h-BN [P63/mmc], Al on B's site next to a vacancy of N | HSE (remark: Al_B–v_N(-1) has rearranged away from the named sites) | binding energy (positive if they attract) (Al_B(0) + v_N(-1) → Al_B–v_N(-1)): 3.41 eV
diamond cubic silicon, substitutional Al dopant paired with Cr in an interstitial position | HSE | binding energy (positive if they attract) (Fermi level at the valence band's top): 0.90 eV | binding energy (positive if they attract) (Fermi level at mid-gap): 0.63 eV | binding energy (positive if they attract) (Fermi level at the conduction band's bottom): 0.63 eV | binding energy (positive if they attract) (between neutral defects): 1.77 eV
alpha-gallium(III) nitride, substitutional P on the N site paired with substitutional Si on the Ga site | r²SCAN | binding energy (positive if they attract) (P_N(0) + Si_Ga(+1) → P_N–Si_Ga(+1)): -0.06 eV
monoclinic hafnia [P2₁/c], substitutional C on the O site paired with Cu in an interstitial position | PBE0 (remark: C_O–Cu_i(+5) may not be converged; a level of C_O–Cu_i may be missing) | binding energy (positive if they attract) (C_O(+4) + Cu_i(+1) → C_O–Cu_i(+5)): -0.03 eV
theta-Al2O3 [C2/m], vacancy of O next to interstitial H | HSE (remark: the atom fills the vacancy) | binding energy (positive if they attract) (Fermi level at mid-gap): 2.13 eV
monoclinic zirconium dioxide, substitutional Hf on the Zr site paired with substitutional N on the O site | r²SCAN | binding energy (positive if they attract) (Hf_Zr(0) + N_O(+4) → Hf_Zr–N_O(+4)): 0.01 eV | binding energy (positive if they attract) (Hf_Zr(0) + N_O(+2) → Hf_Zr–N_O(+2)): 0.05 eV | binding energy (positive if they attract) (Hf_Zr(0) + N_O(-1) → Hf_Zr–N_O(-1)): 0.00 eV
wurtzite ZnO [P63mc], Li on Zn's site next to S on O's site | HSE (remark: Li_Zn probably holds its hole too weakly here; the host may rearrange around S_O(+2)) | binding energy (positive if they attract) (Li_Zn(-1) + S_O(+2) → Li_Zn–S_O(+1)): 1.76 eV
sinoite (disilicon dinitride oxide), substitutional Al on the Si site paired with a vacancy on the N sublattice | r²SCAN (remark: Al_Si–v_N can rearrange into a lower defect; v_N can rearrange into a lower defect) | binding energy (positive if they attract) (Al_Si(-1) + v_N(+1) → Al_Si–v_N(0)): 1.65 eV | binding energy (positive if they attract) (Al_Si(-1) + v_N(-1) → Al_Si–v_N(-2)): -0.62 eV